Computed values

| Crystal | Space group | System | Functional | Remark | Axial ⁹⁹Tc hyperfine coupling b (A∥ = a + 2b) [MHz] |
|---|---|---|---|---|---|
| ZnGaInO4 | P2/m | Tc-on-Ga substitution, Ga and Zn ordered in rows, charge +3, spin 1/2, about Cs symmetry, nucleus: Tc with 5 O at 1.76 to 2.11 Å, part of the defect and with the most spin | DD-PBE0 on HSE06 geometries | transition-metal guests' couplings missed their lab check; the orbital term is left out, and may be large | -127 |